Simulation summary

[RPBE//r²SCAN+rVV10] clean Si(001)-(2×1) under +3.0% biaxial strain, reaction Si2H6(g) → Si2H5* + H* (dissociative adsorption) at the two atoms of one dimer (bare Si and bare Si), 2.51 nm² cell (remark: not checked against measurements): reactant adsorption energy (negative if bound) = 0.13 eV, energy change on going from the separated reactants to the product = -1.71 eV
[rev-vdW-DF2//r²SCAN+rVV10] otherwise H-covered 4H-SiC(000-1), reaction SiHCl(g) → SiHCl* (addition to dangling bonds; the Si atom bridges the two sites) at two neighbouring top atoms (bare C and bare C), 0.98 nm² cell (remark: not checked against measurements; one of the step's bonds has already formed): reactant adsorption energy (negative if bound) = -2.96 eV
[r²SCAN+rVV10] α-phase Al₂O₃(0001) surface after hydroxylation, with an areal density of bridging OH of 15.3 nm⁻², reaction O-MoCl4* + H2O → O-MoCl3(OH)* + HCl (co-reactant's ligand exchange; following O-H* + MoCl5 → O-MoCl4* + HCl; the grafted Mo is bonded to one O of the surface), 1.37 nm² cell (remark: not checked against measurements): reactant adsorption energy (negative if bound) = -0.76 eV, reaction energy with both reactants and products at infinite separation = 0.23 eV, energy of the adsorbed products relative to the separated reactants, before desorption = -0.32 eV, desorption energy E_des (gaseous product) = 0.55 eV
[rev-vdW-DF2//r²SCAN+rVV10] clean Ge(001)-(2×1) under +1.5% biaxial strain, reaction Ge2H6(g) → GeH3* + GeH3* (dissociative adsorption; the two halves go to the two atoms of one dimer) at whichever two nearby dimer atoms give the lowest path (bare Ge and bare Ge), 2.64 nm² cell (remark: not checked against measurements): reactant adsorption energy (negative if bound) = -0.51 eV, energy change on going from the separated reactants to the product = -1.62 eV